Relaxed structures from a DFT study of these cases:
- N on Si's site with added H near the interface of Si4O5N2 on Si(001)
- N on Si's site near the interface of Si4O5N2 on Si(001)

They can include metastable forms and reference structures, such as a clean host or a free molecule. Learned potentials proposed many of the starting structures, and made any amorphous part.

A periodic cell (H7N23O54Si153, charge -1, net moment 1 μB), relaxed in r2SCAN:
237
Lattice="11.5491 0 0 0 11.5491 0 -0.5436 -0.5228 28.8671" pbc="T T T"
O 10.93 7.282 0.157
O 0.422 11.324 0.295
O 3.323 11.297 0.327
Si 10.327 11.393 0.507
Si 9.326 3.82 0.579
O 5.164 6.009 0.595
Si 4.966 11.237 0.636
Si 2.208 3.546 0.663
Si 4.59 7.521 0.657
Si 5.203 3.268 0.835
Si 9.492 7.433 1.011
Si 2.292 7.571 1.026
Si 1.867 11.329 1.127
Si 9.6 1.755 1.819
O 5.587 8.06 1.827
Si 5.49 5.221 2.043
Si 1.815 5.509 2.035
Si 9.583 9.56 1.98
Si 5.503 1.44 2.144
Si 1.861 1.806 2.236
Si 9.408 5.499 2.234
Si 5.561 9.646 2.294
Si 1.842 9.405 2.392
Si 7.615 1.699 3.256
Si 11.392 1.803 3.436
Si 11.431 5.535 3.445
Si 7.415 5.583 3.42
Si 7.641 9.631 3.401
Si 3.672 5.542 3.519
Si 11.369 9.425 3.538
Si 3.712 1.702 3.646
Si 3.716 9.543 3.75
Si 7.514 3.621 4.731
Si 7.527 7.586 4.716
Si 7.63 -0.079 4.819
Si 11.397 7.474 4.841
Si 11.441 11.393 4.843
Si 3.71 3.666 4.928
Si 11.39 3.662 4.855
Si 3.725 7.493 4.894
Si 3.674 11.422 5.07
Si 9.439 7.515 6.147
Si 1.744 3.636 6.236
Si 5.663 3.663 6.216
Si 9.428 3.68 6.162
Si 1.777 7.499 6.23
Si 5.672 7.542 6.199
Si 5.702 11.432 6.215
Si 9.525 11.427 6.201
Si 1.754 11.328 6.359
Si 9.426 5.608 7.544
Si 5.722 9.493 7.534
Si 9.541 9.468 7.513
Si 1.736 1.742 7.625
Si 5.634 1.765 7.601
Si 9.47 1.779 7.577
Si 1.735 5.574 7.582
Si 5.643 5.609 7.56
Si 1.887 9.353 7.706
Si 3.682 1.741 8.93
Si 7.545 1.764 8.946
Si 3.678 5.521 8.858
Si 7.534 5.632 8.943
Si 11.348 5.621 8.94
Si -0.117 9.439 8.939
Si 7.633 9.502 8.892
Si 11.373 1.759 8.971
Si 3.925 9.437 9.041
N 4.316 8.15 10.174
Si -0.157 -0.184 10.32
Si 3.681 -0.156 10.301
Si 7.539 -0.153 10.32
Si -0.186 3.682 10.3
Si 3.656 3.659 10.261
Si 7.506 3.691 10.276
Si -0.191 7.557 10.32
Si 7.557 7.599 10.253
H 3.41 7.756 10.549
Si 5.538 7.824 11.393
Si 5.567 3.731 11.616
Si 9.418 3.653 11.619
Si 9.44 7.61 11.631
Si 1.773 -0.21 11.7
Si 9.463 -0.153 11.686
Si 5.577 -0.108 11.673
Si 1.747 3.649 11.654
Si 1.688 7.477 11.678
Si 5.4 5.831 12.688
Si 9.418 5.623 12.849
Si 5.553 1.811 13.017
Si 1.653 5.575 12.986
Si 1.727 1.732 13.057
Si 9.426 1.769 13.055
Si 1.761 9.392 13.057
Si 5.605 9.546 13.079
Si 9.433 9.498 13.078
Si 7.388 5.841 13.949
Si 11.257 5.412 14.278
Si 3.635 5.695 14.264
Si -0.207 1.708 14.445
Si 3.656 1.821 14.43
Si 7.46 1.765 14.384
Si -0.169 9.43 14.401
Si 3.686 9.458 14.487
Si 7.53 9.645 14.503
Si 7.271 3.926 15.243
Si -0.157 7.366 15.514
Si 7.491 7.562 15.565
Si 3.583 3.83 15.719
Si -0.224 -0.232 15.819
Si 3.711 -0.107 15.794
Si 11.231 3.603 15.849
Si 3.706 7.484 15.849
Si 7.596 0.007 16.048
Si 9.018 3.886 16.715
Si 5.581 4.467 16.79
Si 9.455 7.096 16.756
Si 5.749 6.815 16.937
Si 1.657 6.887 16.907
Si 1.724 0.18 17.009
H 1.72 1.679 17.038
Si 1.67 4.378 17.047
Si 5.551 -0.037 17.295
N 9.252 5.442 17.405
Si 9.647 -0.016 17.481
O 8.246 2.773 17.73
O 1.35 7.848 18.221
O 5.346 10.121 18.214
O 6.001 3.964 18.34
N 5.615 1.352 18.418
N 9.738 7.648 18.404
O 1.97 3.72 18.539
O 6.261 6.988 18.5
O 9.442 10.256 18.473
O 10.193 1.138 18.554
Si 6.863 2.609 18.582
Si 9.675 6.019 18.933
Si 1.822 -0.048 19.343
O 11.108 5.457 19.449
Si 9.36 8.948 19.416
N 3.535 -0.099 19.619
O 3.395 8.673 19.564
Si 4.407 9.947 19.551
Si 1.785 8.38 19.674
Si 4.514 1.326 19.782
N 1.024 1.495 19.943
Si 7.115 7.066 19.877
Si 10.847 1.332 20.041
Si 1.903 3.045 20.015
N 7.776 8.668 20.02
N 1.162 9.995 20.043
O 7.389 2.317 20.082
N 8.466 5.929 20.12
N 3.462 2.531 20.569
O 1.337 7.109 20.673
O 7.541 -0.3 20.811
Si 0.426 5.708 20.802
O 10.348 9.034 20.761
O 5.388 9.711 20.819
O 10.594 0.006 20.927
O 10.137 2.513 20.907
H 6.127 6.832 20.932
O 1.305 4.302 20.962
Si 6.994 9.747 21.072
Si 7.031 1.193 21.217
Si -0.119 10.197 21.175
N 5.351 1.167 21.334
Si 9.002 5.652 21.722
N 10.738 5.87 22.024
H 2.881 0.532 22.089
Si 3.865 1.617 22.067
O 8.61 4.166 22.23
Si 9.235 2.681 22.267
O 7.974 1.665 22.444
O 8.097 6.702 22.561
O 7.298 9.276 22.61
O 0.536 10.362 22.666
Si 7.226 7.82 23.322
O 5.642 7.418 23.375
O 3.949 2.044 23.644
O 10.149 2.448 23.572
H 1.267 4.738 23.718
Si 10.958 6.159 23.711
O 10.802 7.745 24.064
Si 1.01 10.886 24.153
H 7.074 4.387 24.335
N 0.86 5.457 24.302
O 3.233 8.086 24.339
O 2.518 -0.07 24.369
O 9.649 5.535 24.462
O 0.054 0.554 24.609
Si 4.712 7.507 24.697
Si 3.588 1.036 24.913
Si 10.489 1.667 24.941
N 7.837 7.75 24.924
N 0.884 9.482 25.122
N 7.114 4.951 25.173
Si 8.387 6.087 25.32
Si 10.911 8.752 25.337
O 4.92 0.265 25.42
O 4.607 6.023 25.385
O 9.795 9.913 25.427
Si 2.2 8.499 25.544
O 9.219 0.919 25.616
N 5.381 8.616 25.828
O 11.023 2.778 25.974
Si 1.355 5.541 25.958
Si 7.063 8.828 26.044
N 7.28 10.55 26.029
O 3.041 1.948 26.134
Si 5.741 5.14 26.177
O 1.815 7.07 26.211
Si 8.909 11.009 26.25
O 2.485 4.463 26.39
Si 5.936 -0.086 26.657
O 10.889 7.908 26.712
O 2.962 9.376 26.656
N 5.108 3.667 26.803
N 8.877 6.156 26.944
Si 3.412 3.282 27.019
N 0.011 5.248 27.001
Si 4.455 9.096 27.18
O 6.496 1.293 27.301
Si -0.383 3.608 27.348
O 6.306 6.028 27.426
Si 10.468 6.505 27.421
O 7.46 8.376 27.56
O 9.244 10.986 27.839
Si 6.088 2.744 27.942
N 5.107 10.531 27.884
Si 7.639 6.791 27.959
O 0.733 2.829 28.206
O 4.375 7.875 28.218
O 9.892 3.585 28.307
O 7.445 3.422 28.502
H 1.23 7.29 28.537
N 3.2 2.975 28.731

A periodic cell (H7N23O54Si153), relaxed in r2SCAN:
237
Lattice="11.5491 0 0 0 11.5491 0 -0.5436 -0.5228 28.8671" pbc="T T T"
O 10.926 7.285 0.163
O 0.412 11.338 0.306
O 3.318 11.31 0.332
Si 10.318 11.405 0.508
Si 9.321 3.83 0.583
O 5.158 6.015 0.597
Si 4.961 11.243 0.631
Si 2.205 3.55 0.657
Si 4.585 7.528 0.657
Si 5.2 3.272 0.832
Si 9.486 7.44 1.009
Si 2.286 7.58 1.02
Si 1.861 11.339 1.128
Si 9.593 1.772 1.833
O 5.572 8.063 1.84
Si 5.484 5.226 2.041
Si 1.809 5.517 2.028
Si 9.574 9.568 1.976
Si 5.498 1.446 2.144
Si 1.856 1.816 2.237
Si 9.4 5.51 2.238
Si 5.551 9.653 2.292
Si 1.835 9.412 2.388
Si 7.601 1.712 3.268
Si 11.392 1.818 3.444
Si 11.426 5.547 3.441
Si 7.405 5.595 3.42
Si 7.633 9.64 3.398
Si 3.664 5.551 3.513
Si 11.362 9.437 3.531
Si 3.709 1.709 3.644
Si 3.707 9.554 3.748
Si 7.5 3.642 4.741
Si 7.518 7.597 4.713
Si 7.619 -0.073 4.821
Si 11.386 7.486 4.834
Si 11.432 11.403 4.839
Si 3.703 3.677 4.924
Si 11.385 3.683 4.862
Si 3.719 7.502 4.886
Si 3.666 11.431 5.069
Si 9.43 7.523 6.142
Si 5.691 -0.111 6.217
Si 1.748 3.642 6.242
Si 5.641 3.676 6.23
Si 9.419 3.686 6.162
Si 1.769 7.517 6.217
Si 5.661 7.559 6.196
Si 9.516 11.434 6.197
Si 1.745 11.341 6.352
Si 9.407 5.614 7.534
Si 5.711 9.5 7.541
Si 9.528 9.474 7.507
Si 1.727 1.748 7.627
Si 5.631 1.772 7.602
Si 9.462 1.784 7.575
Si 1.709 5.601 7.581
Si 5.635 5.641 7.58
Si 1.87 9.366 7.694
Si 3.678 1.739 8.921
Si 7.543 1.765 8.947
Si 3.648 5.497 8.864
Si 11.323 5.611 8.933
Si -0.128 9.455 8.928
Si 7.626 9.507 8.893
Si 11.364 1.76 8.97
Si 7.531 5.635 8.953
Si 3.9 9.427 9.033
N 4.277 8.078 10.146
Si -0.163 -0.18 10.321
Si 3.685 -0.161 10.307
Si 7.537 -0.151 10.321
Si 3.654 3.65 10.291
Si -0.195 3.679 10.303
Si 7.506 3.688 10.278
Si 7.549 7.604 10.253
Si 11.331 7.558 10.285
H 3.395 7.641 10.47
Si 5.522 7.805 11.4
Si 9.414 3.646 11.624
Si 5.577 3.724 11.628
Si 9.431 7.605 11.641
Si 1.772 -0.206 11.692
Si 9.461 -0.153 11.688
Si 5.581 -0.107 11.677
Si 1.735 3.626 11.661
Si 1.606 7.455 11.709
Si 5.41 5.818 12.702
Si 9.42 5.617 12.851
Si 5.555 1.805 13.026
Si 1.672 5.543 13.001
Si 1.79 9.401 13.05
Si 1.728 1.72 13.07
Si 9.427 1.764 13.061
Si 5.604 9.543 13.074
Si 9.436 9.496 13.077
Si 7.397 5.839 13.96
Si 11.258 5.414 14.28
Si 3.649 5.693 14.279
Si 3.659 1.817 14.438
Si 7.463 1.76 14.39
Si -0.162 9.412 14.391
Si -0.206 1.7 14.45
Si 3.7 9.454 14.497
Si 7.532 9.638 14.503
Si 7.273 3.921 15.246
Si -0.153 7.361 15.523
Si 7.494 7.56 15.572
Si 3.588 3.825 15.727
Si -0.208 -0.247 15.814
Si 3.717 -0.11 15.801
Si 11.24 3.598 15.851
Si 3.71 7.481 15.86
Si 7.599 0.002 16.05
Si 9.021 3.884 16.719
Si 5.587 4.463 16.796
Si 9.456 7.093 16.766
Si 5.754 6.812 16.946
Si 1.66 6.886 16.92
Si 1.731 0.17 17.017
H 1.72 1.67 17.029
Si 1.675 4.376 17.056
Si 5.557 -0.043 17.303
N 9.258 5.438 17.407
Si 9.655 -0.032 17.478
O 8.251 2.765 17.724
O 1.349 7.852 18.222
O 5.349 10.113 18.212
O 6.01 3.959 18.339
N 5.619 1.348 18.416
N 9.742 7.642 18.407
O 10.209 1.129 18.536
O 1.974 3.711 18.539
O 6.266 6.983 18.504
O 9.442 10.245 18.468
Si 6.87 2.601 18.585
Si 9.679 6.013 18.94
Si 1.827 -0.054 19.354
O 11.114 5.452 19.45
Si 9.363 8.942 19.422
N 3.542 -0.103 19.616
O 3.398 8.668 19.558
Si 4.411 9.941 19.554
Si 1.789 8.377 19.681
Si 4.519 1.323 19.786
N 1.028 1.489 19.941
Si 7.118 7.06 19.885
Si 10.85 1.327 20.034
Si 1.907 3.04 20.02
N 7.779 8.663 20.021
O 7.399 2.309 20.08
N 8.469 5.924 20.123
N 1.167 9.992 20.051
N 3.466 2.526 20.569
O 1.341 7.104 20.672
O 7.544 -0.305 20.806
Si 0.429 5.704 20.808
O 10.353 9.03 20.761
O 5.392 9.706 20.819
O 10.591 -0.001 20.913
O 10.138 2.509 20.895
H 6.125 6.825 20.935
O 1.308 4.297 20.961
Si 6.997 9.743 21.075
Si 7.038 1.187 21.219
Si -0.118 10.196 21.18
N 5.358 1.166 21.333
Si 9.004 5.649 21.728
N 10.74 5.87 22.026
H 2.892 0.527 22.089
Si 3.872 1.616 22.071
O 8.615 4.161 22.228
Si 9.243 2.676 22.263
O 7.984 1.659 22.442
O 8.096 6.7 22.56
O 7.303 9.274 22.611
O 0.53 10.372 22.67
Si 7.228 7.819 23.325
O 5.643 7.421 23.376
O 3.952 2.044 23.646
O 10.163 2.444 23.563
H 1.253 4.724 23.733
Si 10.959 6.161 23.716
O 10.801 7.746 24.07
Si 1.009 10.89 24.159
H 7.074 4.386 24.339
N 0.86 5.459 24.307
O 3.233 8.089 24.341
O 2.519 -0.069 24.369
O 9.648 5.535 24.461
O 0.059 0.558 24.624
Si 4.712 7.509 24.697
Si 3.587 1.037 24.915
Si 10.488 1.67 24.941
N 7.838 7.751 24.926
N 0.883 9.484 25.124
N 7.114 4.952 25.176
Si 8.388 6.087 25.322
Si 10.91 8.754 25.343
O 4.921 0.268 25.423
O 4.605 6.026 25.387
O 9.795 9.916 25.437
Si 2.2 8.501 25.545
O 9.215 0.923 25.611
N 5.382 8.619 25.829
O 11.008 2.788 25.976
Si 1.354 5.545 25.962
Si 7.064 8.831 26.044
N 7.279 10.553 26.032
O 3.039 1.95 26.134
Si 5.74 5.143 26.177
O 1.814 7.074 26.215
Si 8.908 11.016 26.251
O 2.484 4.467 26.394
Si 5.937 -0.082 26.658
O 10.889 7.913 26.72
O 2.961 9.377 26.66
N 5.107 3.67 26.804
N 8.876 6.156 26.947
Si 3.411 3.284 27.016
N 0.012 5.252 27.008
Si 4.456 9.1 27.178
O 6.497 1.296 27.306
Si -0.388 3.613 27.349
O 6.303 6.029 27.429
Si 10.467 6.509 27.425
O 7.46 8.38 27.561
O 9.237 11.008 27.845
Si 6.088 2.748 27.94
N 5.105 10.537 27.886
Si 7.636 6.794 27.956
O 0.728 2.827 28.205
O 4.381 7.886 28.226
O 9.895 3.592 28.322
O 7.442 3.428 28.508
H 1.221 7.304 28.533
N 3.198 2.979 28.732

A periodic cell (H7N23O54Si153, charge -2), relaxed in r2SCAN:
237
Lattice="11.5491 0 0 0 11.5491 0 -0.5436 -0.5228 28.8671" pbc="T T T"
O 10.916 7.28 0.159
O 0.409 11.329 0.277
O 3.311 11.308 0.315
Si 10.314 11.399 0.494
Si 9.304 3.82 0.564
O 5.156 6.009 0.59
Si 4.952 11.239 0.635
Si 2.202 3.545 0.663
Si 4.577 7.519 0.657
Si 5.203 3.269 0.833
Si 9.476 7.431 1.014
Si 2.279 7.569 1.028
Si 1.852 11.334 1.116
Si 9.571 1.762 1.798
O 5.58 8.065 1.816
Si 5.479 5.221 2.042
Si 1.801 5.504 2.033
Si 9.558 9.571 1.954
Si 5.496 1.441 2.136
Si 1.84 1.807 2.231
Si 9.385 5.486 2.221
Si 5.543 9.649 2.293
Si 1.823 9.411 2.383
Si 7.604 1.696 3.255
Si 11.352 1.828 3.408
Si 11.403 5.527 3.428
Si 7.403 5.578 3.416
Si 7.629 9.641 3.389
Si 3.659 5.539 3.515
Si 11.338 9.44 3.511
Si 3.701 1.699 3.632
Si 3.695 9.541 3.745
Si 7.511 3.615 4.731
Si 7.517 7.591 4.688
Si 7.599 -0.08 4.824
Si 11.351 7.477 4.793
Si 11.377 11.425 4.796
Si 3.707 3.657 4.919
Si 11.374 3.665 4.858
Si 3.706 7.49 4.886
Si 3.654 11.425 5.059
Si 9.416 7.521 6.139
Si 1.741 3.627 6.227
Si 5.663 3.624 6.208
Si 9.418 3.692 6.181
Si 1.713 7.507 6.165
Si 5.678 7.533 6.163
Si 5.674 11.41 6.227
Si 9.491 11.426 6.208
Si 1.684 11.395 6.275
Si 1.716 5.583 7.522
Si 5.688 5.586 7.5
Si 1.752 9.425 7.544
Si 5.665 9.459 7.531
Si 9.471 9.461 7.53
Si 1.746 1.742 7.632
Si 5.615 1.739 7.615
Si 9.457 1.781 7.589
Si 9.413 5.631 7.565
Si 3.698 5.86 8.738
Si 3.72 9.114 8.816
Si 11.366 5.623 8.925
Si -0.152 9.461 8.908
Si 7.56 9.47 8.917
Si 3.682 1.693 8.98
Si 7.532 1.757 8.961
Si 11.376 1.762 8.972
Si 7.519 5.662 8.967
N 3.739 7.474 9.146
Si 3.681 3.795 10.201
Si -0.156 -0.184 10.323
Si 7.517 -0.171 10.328
Si -0.173 3.691 10.3
Si 7.499 3.699 10.277
Si -0.165 7.573 10.295
Si 7.465 7.605 10.343
Si 3.69 11.15 10.268
H 2.95 7.533 11.139
Si 5.411 7.836 11.493
Si 1.788 3.677 11.626
Si 9.424 3.654 11.614
Si 5.562 3.757 11.625
Si 9.444 7.61 11.614
Si 1.797 -0.21 11.687
Si 5.559 -0.179 11.688
Si 9.458 -0.161 11.684
Si 1.632 7.55 11.825
Si 9.443 5.626 12.847
Si 5.488 5.838 12.753
Si 1.763 1.75 13.032
Si 5.559 1.793 12.986
Si 1.69 5.554 13.035
Si 9.438 1.766 13.051
Si 5.671 9.498 13.13
Si 9.434 9.495 13.089
Si 1.776 9.485 13.156
Si 7.444 5.803 14.002
Si 11.273 5.423 14.29
Si 3.691 5.695 14.289
Si -0.179 1.717 14.426
Si 7.47 1.747 14.379
Si 3.682 1.825 14.427
Si -0.18 9.447 14.438
Si 3.743 9.473 14.527
Si 7.557 9.672 14.555
Si 7.324 3.888 15.273
Si -0.14 7.373 15.536
Si 7.52 7.566 15.577
Si 3.617 3.826 15.734
Si -0.209 -0.208 15.833
Si 3.743 -0.088 15.816
Si -0.281 3.603 15.855
Si 3.728 7.489 15.872
Si 7.64 0.018 16.08
Si 9.056 3.872 16.749
Si 5.621 4.459 16.799
Si 9.469 7.095 16.767
Si 5.777 6.811 16.941
Si 1.682 6.888 16.922
Si 1.747 0.195 17.02
H 1.733 1.693 17.065
Si 1.704 4.379 17.055
Si 5.587 -0.022 17.313
N 9.281 5.441 17.42
Si 9.662 0.007 17.497
O 8.297 2.794 17.809
O 1.364 7.844 18.241
O 5.367 10.134 18.233
O 6.026 3.972 18.363
N 9.756 7.652 18.419
N 5.648 1.359 18.452
O 6.274 6.99 18.513
O 9.475 10.271 18.491
O 10.233 1.148 18.575
Si 6.892 2.623 18.619
O 1.99 3.73 18.559
Si 9.696 6.024 18.943
Si 1.84 -0.037 19.352
Si 9.379 8.957 19.42
O 11.127 5.462 19.465
N 3.553 -0.09 19.638
O 3.409 8.683 19.58
Si 4.424 9.956 19.562
Si 1.8 8.387 19.687
Si 4.537 1.332 19.802
Si 7.133 7.074 19.881
N 1.048 1.506 19.97
Si 1.925 3.055 20.031
N 7.793 8.678 20.025
Si 10.872 1.343 20.06
O 7.394 2.338 20.13
N 8.482 5.935 20.128
N 1.178 10.005 20.056
N 3.484 2.541 20.587
O 1.35 7.12 20.696
O 7.554 -0.291 20.831
Si 0.443 5.716 20.817
O 10.361 9.043 20.773
O 5.403 9.716 20.832
O 10.151 2.524 20.919
H 6.15 6.845 20.942
O 10.613 0.019 20.95
O 1.326 4.312 20.982
Si 7.008 9.753 21.079
Si 7.04 1.198 21.247
Si -0.106 10.204 21.183
N 5.361 1.164 21.365
Si 9.01 5.654 21.728
N 10.745 5.871 22.033
H 2.884 0.541 22.101
Si 3.871 1.622 22.082
O 8.615 4.17 22.24
Si 9.246 2.686 22.274
O 7.991 1.664 22.472
O 8.103 6.701 22.57
O 7.309 9.277 22.617
O 0.544 10.359 22.677
Si 7.229 7.82 23.323
O 5.641 7.424 23.372
O 10.17 2.459 23.573
O 3.944 2.052 23.659
H 1.261 4.733 23.726
Si 10.958 6.159 23.718
O 10.803 7.745 24.069
Si 1.008 10.887 24.162
H 7.075 4.385 24.328
N 0.861 5.457 24.308
O 3.228 8.085 24.337
O 2.515 -0.07 24.375
O 9.649 5.535 24.468
O 0.055 0.555 24.621
Si 4.708 7.507 24.693
Si 3.582 1.038 24.922
Si 10.487 1.67 24.942
N 7.834 7.748 24.926
N 0.879 9.483 25.131
N 7.109 4.95 25.166
Si 8.383 6.085 25.322
Si 10.905 8.752 25.342
O 4.914 0.263 25.421
O 4.601 6.019 25.372
O 9.789 9.914 25.419
Si 2.197 8.499 25.545
O 9.207 0.919 25.593
N 5.376 8.613 25.826
O 11.01 2.779 25.98
Si 1.35 5.542 25.964
Si 7.057 8.825 26.044
N 7.272 10.547 26.022
O 3.03 1.945 26.141
Si 5.734 5.137 26.169
O 1.81 7.072 26.212
Si 8.9 11.012 26.238
O 2.48 4.464 26.39
Si 5.929 -0.091 26.659
O 10.879 7.91 26.716
O 2.961 9.38 26.651
N 5.098 3.665 26.791
N 8.869 6.153 26.945
Si 3.404 3.282 27.024
N 0.005 5.251 27.002
Si 4.451 9.092 27.181
O 6.487 1.291 27.295
Si -0.387 3.61 27.352
O 6.296 6.03 27.413
Si 10.459 6.505 27.426
O 7.452 8.374 27.559
O 9.237 11.002 27.822
Si 6.08 2.744 27.933
N 5.103 10.526 27.883
Si 7.628 6.787 27.96
O 0.737 2.83 28.195
O 4.358 7.865 28.208
O 9.893 3.587 28.313
O 7.444 3.433 28.456
H 1.222 7.281 28.534
N 3.196 2.977 28.732

A periodic cell (H7N23O54Si153, charge -2), relaxed in r2SCAN:
237
Lattice="11.5491 0 0 0 11.5491 0 -0.5436 -0.5228 28.8671" pbc="T T T"
O 10.936 7.299 0.156
O 3.328 11.335 0.311
O 0.437 11.362 0.273
Si 10.346 11.438 0.525
Si 9.323 3.84 0.572
O 5.173 6.033 0.589
Si 4.968 11.269 0.639
Si 2.214 3.571 0.67
Si 4.595 7.544 0.653
Si 5.203 3.287 0.838
Si 9.502 7.463 1.023
Si 2.302 7.594 1.027
Si 1.875 11.364 1.122
Si 9.622 1.812 1.849
O 5.604 8.094 1.805
Si 5.501 5.24 2.036
Si 1.823 5.531 2.033
Si 9.599 9.6 1.974
Si 5.514 1.465 2.147
Si 1.872 1.836 2.238
Si 9.425 5.513 2.224
Si 5.576 9.677 2.285
Si 1.854 9.436 2.383
Si 7.622 1.733 3.261
Si 7.43 5.606 3.402
Si 11.442 5.564 3.44
Si 7.661 9.666 3.384
Si 11.426 1.862 3.466
Si 3.684 5.567 3.509
Si 11.384 9.471 3.533
Si 3.722 1.728 3.647
Si 3.73 9.571 3.738
Si 7.534 3.66 4.742
Si 7.56 7.616 4.684
Si 7.635 -0.059 4.824
Si 11.396 7.506 4.822
Si 11.453 11.437 4.847
Si -0.092 3.729 4.908
Si 3.731 3.698 4.928
Si 3.739 7.521 4.883
Si 3.684 11.443 5.069
Si 9.452 7.535 6.14
Si 5.701 -0.112 6.227
Si 9.53 -0.109 6.201
Si 5.674 3.679 6.224
Si 9.465 3.699 6.164
Si 1.772 7.543 6.199
Si 5.713 7.567 6.154
Si 1.831 3.736 6.327
Si 1.762 11.378 6.355
Si 5.716 5.649 7.524
Si 9.492 5.627 7.53
Si 5.694 9.483 7.526
Si 9.522 9.479 7.503
Si 1.77 1.782 7.64
Si 5.636 1.772 7.602
Si 9.484 1.794 7.571
Si 1.862 5.727 7.688
Si 1.85 9.384 7.658
Si 7.554 1.763 8.935
Si -0.147 5.647 8.946
Si 7.596 5.631 8.918
Si -0.136 9.47 8.925
Si 7.608 9.494 8.885
Si -0.163 1.782 8.966
Si 3.704 1.75 8.96
Si 3.884 5.958 9
Si 3.854 9.176 8.973
N 4.291 7.58 9.78
Si 7.522 7.582 10.239
Si -0.17 -0.165 10.318
Si 7.521 -0.16 10.308
Si -0.168 3.704 10.301
Si 7.518 3.687 10.263
Si 3.696 3.821 10.256
Si 11.283 7.589 10.3
Si 3.677 11.246 10.272
H 2.705 7.503 11.062
Si 5.402 7.592 11.226
Si 5.553 -0.158 11.645
Si 1.772 3.692 11.636
Si 5.588 3.679 11.622
Si 9.424 3.656 11.608
Si 9.382 7.619 11.637
Si 1.767 -0.2 11.682
Si 9.443 -0.148 11.674
Si 1.47 7.541 11.861
Si 5.386 5.746 12.71
Si 9.388 5.622 12.842
Si 5.479 9.428 12.936
Si 1.741 1.755 13.031
Si 5.537 1.75 12.999
Si 9.41 1.77 13.046
Si 1.617 5.544 13.055
Si 1.682 9.493 13.146
Si 9.371 9.505 13.07
Si 7.37 5.827 13.966
Si 11.203 5.42 14.306
Si 3.62 5.683 14.29
Si -0.21 1.724 14.42
Si 7.44 1.748 14.375
Si 3.651 1.812 14.428
Si -0.265 9.448 14.447
Si 7.424 9.591 14.431
Si 3.652 9.44 14.485
Si 7.242 3.906 15.245
Si -0.195 7.374 15.539
Si 7.453 7.551 15.568
Si 3.562 3.812 15.732
Si -0.25 -0.199 15.824
Si 3.701 -0.118 15.787
Si 11.213 3.602 15.853
Si 3.678 7.477 15.861
Si 7.548 -0.03 16.015
Si 8.993 3.876 16.715
Si 5.559 4.459 16.797
Si 9.414 7.091 16.763
Si 5.723 6.801 16.944
Si 1.629 6.88 16.911
Si 1.712 0.167 17.005
Si 1.647 4.38 17.045
H 1.718 1.665 17.052
Si 5.53 -0.048 17.292
N 9.218 5.434 17.412
Si 9.612 -0.025 17.472
O 8.227 2.761 17.735
O 1.329 7.849 18.224
O 5.327 10.116 18.223
O 5.982 3.955 18.348
N 5.596 1.341 18.42
N 9.71 7.638 18.414
O 1.941 3.718 18.541
O 6.24 6.983 18.509
O 9.429 10.246 18.47
O 10.156 1.127 18.557
Si 6.843 2.599 18.582
Si 9.649 6.009 18.937
Si 1.801 -0.056 19.338
Si 9.341 8.943 19.419
O 11.083 5.448 19.456
N 3.514 -0.104 19.625
O 3.376 8.668 19.576
Si 4.388 9.943 19.558
Si 1.766 8.376 19.676
Si 4.494 1.32 19.781
N 0.998 1.488 19.937
Si 7.095 7.065 19.883
Si 10.82 1.325 20.037
Si 1.878 3.04 20.011
N 7.757 8.668 20.024
N 1.142 9.991 20.045
O 7.369 2.317 20.085
N 8.444 5.926 20.13
N 3.438 2.527 20.564
O 1.319 7.103 20.674
O 7.521 -0.297 20.81
Si 0.406 5.704 20.805
O 10.33 9.032 20.765
O 5.37 9.711 20.826
O 10.572 0.002 20.93
O 10.114 2.509 20.905
H 6.11 6.835 20.942
O 1.282 4.295 20.964
Si 6.976 9.749 21.075
Si 7.011 1.195 21.219
Si -0.136 10.196 21.178
N 5.331 1.168 21.334
Si 8.986 5.656 21.73
N 10.722 5.877 22.028
H 2.86 0.537 22.091
Si 3.844 1.621 22.065
O 8.595 4.169 22.236
Si 9.219 2.682 22.268
O 7.955 1.668 22.446
O 8.086 6.712 22.565
O 7.29 9.287 22.612
O 0.528 10.368 22.664
Si 7.221 7.833 23.329
O 5.637 7.433 23.378
O 3.934 2.055 23.638
O 10.137 2.454 23.57
H 1.239 4.741 23.724
Si 10.948 6.178 23.714
O 10.791 7.765 24.062
Si 1.007 10.896 24.15
H 7.074 4.403 24.342
N 0.854 5.48 24.299
O 3.232 8.106 24.338
O 2.514 -0.059 24.368
O 9.64 5.552 24.463
O 0.051 0.566 24.597
Si 4.711 7.528 24.703
Si 3.585 1.05 24.914
Si 10.491 1.682 24.942
N 7.835 7.77 24.927
N 0.88 9.494 25.119
N 7.109 4.975 25.174
Si 8.383 6.107 25.329
Si 10.906 8.768 25.343
O 4.922 0.281 25.411
O 4.604 6.047 25.392
O 9.797 9.933 25.448
Si 2.2 8.515 25.544
O 9.225 0.938 25.623
N 5.382 8.644 25.824
O 11.045 2.795 25.961
Si 1.352 5.556 25.957
Si 7.063 8.852 26.047
N 7.283 10.573 26.031
O 3.04 1.964 26.131
Si 5.739 5.162 26.185
O 1.815 7.085 26.205
Si 8.911 11.033 26.271
O 2.483 4.475 26.375
O 2.961 9.398 26.65
Si 5.936 -0.063 26.656
O 10.894 7.918 26.71
N 5.106 3.689 26.798
N 8.877 6.177 26.948
Si 3.412 3.3 27.02
N 0.009 5.261 26.997
Si 4.454 9.122 27.181
O 6.497 1.32 27.286
Si -0.379 3.618 27.346
O 6.311 6.056 27.424
Si 10.47 6.518 27.426
O 7.462 8.399 27.56
Si 6.086 2.765 27.945
N 5.107 10.557 27.878
O 9.239 11.031 27.858
Si 7.643 6.814 27.971
O 0.741 2.853 28.205
O 4.372 7.891 28.203
O 9.879 3.575 28.275
O 7.444 3.455 28.484
H 1.239 7.312 28.536
N 3.203 2.998 28.725
